First-principles data

orthorhombic Al6 Hf1 Os3 Ti2 [Imm2] / r2SCAN (remark: doubtful) / conduction-band effective mass: 0.33 m_0
rhombohedral Ba1 In2 O6 Pb1 [R$\bar{3}$] / mTASK / conduction-band effective mass: 0.49 m_0
rhombohedral Ge1 Mg1 S3 [R$\bar{3}$] / revTPSS / conduction-band effective mass: 0.51 m_0
Mg2Cd3S4Te [R3m] / r2SCAN / conduction-band effective mass: 0.20 m_0
orthorhombic Ba1 O3 [Aea2] / PBEsol (remark: doubtful: two programs disagree under PBEsol) / conduction-band effective mass: 1.29 m_0
hexagonal In1 O2 Sc1 [P6$_3$/mmc] / HSE06 / conduction-band effective mass: 0.21 m_0
orthorhombic calcium zirconium trioxide [Cmcm] / HISS+SOC / conduction-band effective mass: 0.75 m_0
tetragonal Br5 Rb2 S1 Ta1 [I4mm] / rev-vdW-DF2 (remark: doubtful) / conduction-band effective mass: 1.18 m_0